r2SCAN+rVV10 gives aluminum magnesium zirconium oxide glass (Al0.6Mg0.34Zr0.06O1.36) (remark: a learned potential made the glass) an electronic dielectric constant of 2.91 and a static dielectric constant of 10.2.
r²SCAN gives SiN0.149 glass (2.263 g/cc) (remark: a learned potential made the glass) a static dielectric constant of 15.086.
r²SCAN predicts that Te-Ge glass (49 at.% Ge, balance Te) (remark: a learned potential made the glass) has a static dielectric constant of 29.006.
r2SCAN+rVV10 predicts that SiCaBON glass (36.5 at.% Si, 3.4 at.% Ca, 2.5 at.% B, 12.1 at.% O and 45.5 at.% N) (remark: a learned potential made the glass) has a density of 2.886 g/cm³, a Young's modulus of 194.948 GPa, a mean coordination of the cations of 4.115, a mean bond length of 1.806 Å and a formation energy of -1.453 eV/atom.